* a Si vacancy with added H near the interface of Si2N2O on Si(001), 3.5 Å into the Si from interface 1: HSE (remark: one site in one model; not checked against measurements) E_bind w.r.t. interstitial H lying 8.4 Å into the Si (ε_F = E_CBM of Si, positive if exothermic) 2.35 eV